{"formula": "Ga3SiCN3", "sg": "Pm", "xc": "PBEsol", "formation energy [eV atom⁻¹]": -0.54}
{"formula": "SrLiBi", "sg": "P63/mmc", "xc": "optB88-vdW", "formation energy [eV atom⁻¹]": -0.96}
{"formula": "Mo4MgGeC2", "sg": "P-6m2", "xc": "optPBE-vdW", "formation energy [eV atom⁻¹]": -0.06}
{"formula": "Mg3ZnSi4O12", "sg": "C2", "xc": "SevenNet-0 (machine-learned potential)", "formation energy [eV atom⁻¹]": -2.68}
{"formula": "LaCuSi", "sg": "I-4m2", "xc": "HSE06", "remark": "doubtful: it includes the strain energy of another functional's geometry", "formation energy [eV atom⁻¹]": -0.61}
{"formula": "Cs2AgI", "sg": "R3m", "xc": "r²SCAN", "formation energy [eV atom⁻¹]": -0.85}
{"formula": "ZrAuCu", "sg": "I4mm", "xc": "PBEsol", "formation energy [eV atom⁻¹]": -0.39}
{"formula": "Mg4OTe3", "sg": "R3m", "xc": "MACE-MPA-0 (machine-learned potential)", "formation energy [eV atom⁻¹]": -1.05}
{"formula": "K2Ag4BiAs", "sg": "Pmm2", "xc": "r2SCAN+SOC", "formation energy [eV atom⁻¹]": -0.16}
{"formula": "Na2InBiI6", "sg": "R3", "xc": "r2SCAN+D3(BJ)", "formation energy [eV atom⁻¹]": -1.10}
{"formula": "Ti2NiSi", "sg": "P4/mmm", "xc": "RPA@r2SCAN", "formation energy [eV atom⁻¹]": -0.46}
{"formula": "TiNbSi2As2", "sg": "P4mm", "xc": "r2SCAN+SOC", "formation energy [eV atom⁻¹]": -0.67}